Computed values

## bct Sn (I4/mmm), started as Immm
GFN1-xTB (tight binding) results
energy referenced to the white-tin (A5) structure: -488.7 meV/atom